Calculated properties

Formula  Symmetry  Theory  net magnetic moment μ [μB per atom]
BaMgSbF  P4/nmm  r2SCAN+rVV10  0.00